First-principles data

With r²SCANh, we obtain for monoclinic Mg16TcAs7N24 (Pm) a net magnetization of 0.00 μ_B/atom.
With DFT (r2SCAN), we obtain for orthorhombic ScGe2 (scandium digermanide) (Fddd) a net magnetization of 0.00 μ_B/atom.
Calculations on orthorhombic Cu2In2O5 (Pna21) with hybrid DFT (HSE06) (remark: the magnetic order is undecided) yield a net magnetization of 0.00 μ_B/atom.
Calculations on B35 CoSn with DFT (r2SCAN) yield a net magnetization of 0.00 μ_B/atom.
Calculations on tetragonal La3SbHO2Cl (P4/nmm) with r²SCAN+rVV10 yield a net magnetization of 0.00 μ_B/atom.
Calculations on orthorhombic V2O5 (vanadium pentoxide) (Pnma) with HSE06+D3 yield a net magnetization of 0.00 μ_B/atom.
Calculations on tetragonal CsSc6NiIr5Al2Te2 (P-4m2) with DFT (r2SCAN) yield a net magnetization of 0.00 μ_B/atom.
Calculations on hexagonal ThFeAl (P-62m) with DFT (r2SCAN) yield a net magnetization of 0.00 μ_B/atom.
Calculations on rhombohedral Cs2Pd3 (R-3m) with DFT (r2SCAN) yield a net magnetization of 0.00 μ_B/atom.
With r²SCAN+rVV10, we obtain for tetragonal Sr7Pb2B2N4 (P4/nmm) a net magnetization of 0.00 μ_B/atom.
Calculations on tetragonal Lu2UZrO8 (I-4) with hybrid DFT (HSE06) yield a net magnetization of 0.00 μ_B/atom.
Calculations on Ba3Fe2O8 (C2/m) with r²SCAN+U yield a net magnetization of 0.00 μ_B/atom.
With r²SCAN+rVV10, we obtain for tetragonal Ba2RhH2 (I4/mmm) (remark: the magnetic order is undecided) a net magnetization of 0.15 μ_B/atom.
With r²SCAN+rVV10, we obtain for orthorhombic As4SeS2 (Pnma) a net magnetization of 0.00 μ_B/atom.
With DFT (r2SCAN), we obtain for cubic MgPdSe (F-43m) a net magnetization of 0.00 μ_B/atom.
With DFT (r2SCAN), we obtain for orthorhombic Sc3WRe5 (Imma) a net magnetization of 0.00 μ_B/atom.